Computed values

Compound  Symmetry  Case  Theory  Remark  Highest optical phonon frequency at Γ [cm^-1]
Cu₂Ni₂AsP  P4mm, no. 99  -  PBEsol  without LO-TO splitting  353
Pd4Ag  R-3m  -  PBEsol  without LO-TO splitting  219
SrCuSi  P6₃/mmc, no. 194  -  HISS  without LO-TO splitting  293
Sc₂AlN₃  C2/m, no. 12  +2.25% [010]/[100] shear strain  PET-MAD-S 1.6 (machine-learned potential)  without LO-TO splitting  763
AlVO₄ (aluminum orthovanadate)  P2/c, no. 13  -  r2SCAN  without LO-TO splitting  857
hcp Al  P63/mmc  -0.8% uniaxial strain along [0001]  LDA  without LO-TO splitting  327
SnGeSi₄  P3m1, no. 156  under 2 GPa pressure  PBEsol  without LO-TO splitting  481
ZnBiI  Cmcm, no. 63  ε_[001] = +1.6%, uniaxial  r²SCAN+D3(BJ)  without LO-TO splitting  193
AgInSiSe₄  I4̄, no. 82  -  PET-OMat-S (machine-learned potential)  without LO-TO splitting  391
CuAl₅  Pmmm, no. 47  -  PBEsol  without LO-TO splitting  331
CuAgZnSiSTe3  P1  -0.8% biaxial strain in the (001) plane  HSE06  without LO-TO splitting  448
Si5Sn  I-4m2  -  PET-MAD-S 1.6 (machine-learned potential)  without LO-TO splitting  483
ordered Ca₂Si₀.₅Ge₀.₅  R3̄m, no. 166  -  LDA  without LO-TO splitting  238
Ga₃AlNAs₃  Amm2, no. 38  -  GFN1-xTB (tight binding)  without LO-TO splitting  398
ordered WS₀.₇₅Se₁.₂₅  P3m1, no. 156  (0001) biaxial strain, ε = -2.4%  r²SCAN+D3(BJ)  without LO-TO splitting  432
Ca₈SnGeP₂  I4/mmm, no. 139  -  HSEsol  without LO-TO splitting  228